Simulation summary

r2SCAN+rVV10 run on MoAl2O6 (P4_2/mnm, No. 136) finished: net magnetic moment = 0.00 μB/atom
r2SCAN+rVV10 run on K2CsBS3 (Pmmn, No. 59) finished: net magnetic moment = 0.00 μB/atom
r2SCAN+U run on Rh2O3(II)-type Fe2O3 finished: net magnetic moment = 0.00 μB/atom; vs observed: Fe2O3 (maghemite (γ)): saturation moment per atom 0.476 μB (0 K)
r2SCAN+rVV10 run on ScAu2In (Fm-3m) finished: net magnetic moment = 0.00 μB/atom
HSE run on Bi6O8Se (R-3, No. 148) finished: net magnetic moment = 0.00 μB/atom
r²SCAN run on GaSiTe (P-3m1, No. 164) finished: net magnetic moment = 0.00 μB/atom
r²SCAN run on Zr3ZnGa3 (C2/m) finished: net magnetic moment = 0.00 μB/atom
r²SCAN run on Sn8Be7VSb16 (P1, No. 1) finished: net magnetic moment = 0.00 μB/atom
r²SCAN run on AlHg2CuTe4 (I-42m, No. 121) finished: net magnetic moment = 0.00 μB/atom
HSE run on MoNa2O4 (Fd-3m, No. 227) finished: net magnetic moment = 0.00 μB/atom
r2SCAN+rVV10 run on Cs8Au8OsI15Br8 (Cm) finished: net magnetic moment = 0.00 μB/atom
r²SCAN run on Pd6LaTe2 (I4mm, No. 107) finished: net magnetic moment = 0.00 μB/atom
r²SCAN run on Pd3Mg2Y3 (Cmcm, No. 63) finished: net magnetic moment = 0.00 μB/atom
r²SCAN run on Ta4C3N (Pm-3m, No. 221) finished: net magnetic moment = 0.00 μB/atom
r²SCAN run on Ag3Y7 (P6_3mc, No. 186) finished: net magnetic moment = 0.22 μB/atom
r2SCAN+rVV10 run on ScOI (Pmmn, No. 59) finished: net magnetic moment = 0.00 μB/atom